Computed values

With CHGNet 0.3.0 (machine-learned potential), we obtain for BiNi$_{2}$SbO$_{8}$ (Imm2) a K$_{0}$ of 115 GPa. Calculations on CaLi$_{2}$I$_{4}$ (C2/m) with SevenNet-0 (machine-learned potential) yield a K$_{0}$ of 11 GPa. Calculations on TaCoBaO$_{5}$ (C2/c) with MACE-MPA-0 (machine-learned potential) yield a K$_{0}$ of 110 GPa. Calculations on Zn$_{3}$Hg$_{3}$S$_{4}$Te$_{2}$ (Cm) with PET-OMat-S (machine-learned potential) yield a K$_{0}$ of 48 GPa.